With DFT (LDA), we obtain for TiO2 in the anatase structure with Ti-site substitution of 1 Hf per 8 f.u. (unstressed) (remark: the same calculation in r2SCAN+rVV10 missed its lab check; these methods wrongly put other TiO2 phases below rutile) an energy relative to rutile of -36.8 meV per formula unit.
With DFT (r2SCAN), we obtain for a Zn atom (bonded to 4 O; 2.57 Å from the defect) at interstitial H (charge +1; as a hydroxyl; nearest metals Zn at 2.4 Å, Zn at 2.5 Å, Zn at 2.6 Å, Ga at 2.6 Å and In at 2.6 Å) in a-InGaZnO4 obtained at a quenching rate of 270 K ps⁻¹ (remark: not checked against measurements; a learned potential made the glass; without the cell's charged background, about 0.2 eV higher per unit of positive charge; with the core hole its sign may differ) an initial-state Zn 1s core-level shift (CLS) from the mean Zn binding energy in the defect-free film of -0.23 eV and an initial-state zinc 1s core-electron binding energy minus that of the same atom without the defect of -0.16 eV.
Calculations on a substrate-free GeO2 film (tetragonal rutile, P42/mnm) with (101) orientation and 6 layers of cations (1 adsorbed H2O per face in a 2×1 cell (46 Å²)) with r2SCAN on r2SCAN+rVV10 geometries (remark: not checked against measurements) yield a ΔE vs. bulk rutile (P42/mnm) + free H2O at 0 K of 297.5 meV per cation.
With HSE06 ΔSCF on r2SCAN+rVV10 geometries, we obtain for a Cl atom (in AlCl2; bonded to Al; accepting 2 H bonds from O) of the adsorbed product of the step O-H* + AlCl3 → O-AlCl2* + HCl on amorphous SiO2 surface with OH at an areal density of 4.1 nm⁻² (surface coverage 0.69 nm⁻²) (remark: its lab check passed, but had no case like this; one small patch, and a learned potential made the glass; the surface is metastable, as it has a lower form; the product may have lower forms) a Cl 2p3/2 BE (vs. E_vac of the adsorbate-free surface, one-point calibration to experiment) of 205.45 eV.
Calculations on the electron-induced dipolar dissociation of gaseous TaF4Cl into F⁻ and TaF3Cl⁺ with PBE0-D3(BJ)//ωB97X-D3(BJ) (remark: not checked against measurements) yield an Eth (thermochemical, 0 K) of 10.02 eV.
With optB88-vdW//rev-vdW-DF2, we obtain for the reaction SiH3CH3* → SiH2CH3* + H* on Si-terminated ZrSi2(021) (axes c < a < b) (remark: not checked against measurements) a reaction energy with each species adsorbed separately of -1.25 eV.
With LAK + Landauer transport, we obtain for Σ11 (113)[1-10] symmetric tilt grain boundary of CaF2-structured CoSi2 with substitutional Cu on Si sites (segregant areal density 1.07 nm^-2) (remark: the same calculation in r2SCAN missed its lab check on pure metals' clean boundaries; may not be converged) a segregation-induced change in GB specific resistance of -0.26 fΩ m², a resistance-area product of 1.81 fΩ m², an average probability of electron reflection of 58.9 % and a Landauer conductance per unit area of 0.3262 ×10¹⁵ S/m².
With transition-state theory on ωB97M-V//r2SCAN+rVV10, we obtain for the reaction O-H* + HfCp(NMe2)3 → O-Hf(C5H5)(NMe2)2* + HNMe2 (HfCp(NMe2)3 = (cyclopentadienyl)tris(dimethylamido)hafnium) at a full inhibitor layer of benzenethiol (bound by PhSH + OH* → C6H5S* + H2O; 4.2 per nm²), less one molecule per cell, on amorphous HfO2 with 6.7 OH per nm² (1.19 nm² cell, gas at 10 Pa) (remark: not checked against measurements; a surface atom is drawn up, over an unknown barrier; from a constrained structure, not a true saddle; one patch of a glass that a learned potential made; the true top may be higher; with estimated vibrations) a log10 of the net rate per site in s⁻¹ at 150 °C, ignoring competing reactions of -4.7, a log10 of the net rate per site in s⁻¹ at 250 °C, ignoring competing reactions of -5.2 and a log10 of the net rate per site in s⁻¹ at 350 °C, ignoring competing reactions of -5.5.
With r2SCAN+rVV10, we obtain for a polar o-phase (Pca21) Hf0.5Zr0.5O2 (110) film with 12 layers of metal ions and vacuum on both sides (c-axis polarization, alternating hafnium and zirconium planes, uncovered surfaces) (remark: not checked against measurements) a mean cation–O bond length for 2-coordinate O at the surface of 2.00 Å, a mean Bader charge of 2-coordinate oxygen at the surface of -1.26 e, a mean cation–O bond length for 3-coordinate O at the surface of 2.11 Å and a mean Bader charge of 3-coordinate oxygen at the surface of -1.31 e.
Calculations on the reaction C2H4(g) → C2H4* (addition to dangling bonds; one C atom bonds to each site) at an atom of a step's edge and a top atom bonded to it (bare Si and bare C) on otherwise H-passivated 4H-SiC(000-1) surface with bilayer-high steps (2.62 nm² supercell) with transition-state theory on rev-vdW-DF2//r2SCAN+rVV10 (remark: r2SCAN+rVV10 missed its lab check on barriers) yield a log10(rate/s⁻¹) per free site from the gas at 1 Torr, 1100 °C of 2.4, a log10(rate/s⁻¹) per free site from the gas at 1 Torr, 1350 °C of 2.5 and a log10(rate/s⁻¹) per free site from the gas at 1 Torr, 1600 °C of 2.5.
With rev-vdW-DF2, we obtain for interstitial nitrogen just below the Al/Sc-terminated (111) surface of Al3Sc (4 N adatoms per cell (4.6 nm⁻²), the most weakly bound one moved to its preferred subsurface site no deeper than 2.15 Å while the rest remain adsorbed) (remark: this method missed its lab check on pure metals) an energy referenced to nitrogen adsorbed on the surface of 0.10 eV.
Calculations on a W atom (in Cl5W; bonded to 5 Cl, and to O of the surface) of reacted WCl6 (split into Cl5W (on Ir and O) and Cl (on Ir)) on Ir(111), with a quarter layer of O in fcc hollows (2×2) (coverage 0.98 per nm²) with r2SCAN+rVV10 (remark: other products may be lower) yield a shortest W–Cl bond length of 2.25 Å, a distance from W to its farthest bonded Cl neighbor of 2.51 Å, a bond length between adsorbate W and surface O of 1.76 Å and a z − z(top heavy atom of the adsorbate-free surface) of 2.3 Å.